| formula | case | method | remark | distance of closest approach (at 1 eV) [Å] | distance of closest approach (at 3 eV) [Å] | distance of closest approach (at 30 eV) [Å] | distance of closest approach (at 300 eV) [Å] |
|---|---|---|---|---|---|---|---|
| isolated system of one neutral chromium atom and one neutral cesium atom | energies in the center-of-mass system, collision at zero impact parameter, lowest state found | scalar-relativistic MP2 | not checked against measurements; less sure, as one determinant describes the pair poorly | 2.400 | 2.081 | 1.432 | 0.872 |